formula & space group & system & theory & remark & ⁶⁷Zn Fermi contact parameter a [MHz] & axial hyperfine parameter b(⁶⁷Zn) (where A∥ = a + 2b) [MHz] \\
\hline
wurtzite zinc oxide & #186 & nearest-neighbor V$_{Zn}$–N$_{O}$ pair, charge -2, spin 1/2, about Cs symmetry, nucleus: Zn with 1 N at 1.90 Å and 3 O at 1.98 to 2.03 Å, 1.9 Å from the atom with the most spin, mean of 2 alike & PBEsol on HSE06 geometries & the isotropic part lacks core polarization & -29.0 & -3.24 \\
IGZO (InGaZnO$_{4}$) & #10 & nearest-neighbor N$_{O}$–Al$_{Ga}$ pair, Ga and Zn ordered in rows, charge +2, spin 1/2, on the O site with 2 Ga and 2 Zn at a mean 1.99 Å, about Cs symmetry, nucleus: Zn with 3 O at 1.97 to 1.98 Å and 1 N at 2.12 Å, 2.12 Å from the atom with the most spin, mean of 2 alike & r2SCAN on HSE06 geometries & the isotropic part lacks core polarization & 14.8 & 5.20 \\